Simulation summary

formula, system, functional, remark, ¹⁷O NMR quadrupolar coupling parameter C_Q [MHz]
amorphous InGaZnO4 of low density (5.24 g/cm³), "O atom (bonded to 1 In and 2 Ga; 3.73 Å from the defect) at an O vacancy holding one H (charge -1; as H on metal; the missing O was bonded to 1 In and 2 Zn; nearest metals In at 1.7 Å, Zn at 1.8 Å, Zn at 1.9 Å, Zn at 2.5 Å and Zn at 3.2 Å)", LAK on r2SCAN geometries, "such values missed their lab check; a learned potential made the glass; metals trap two of the electrons, and in HSE06 such forms are almost never as stable as charge +1", -4.88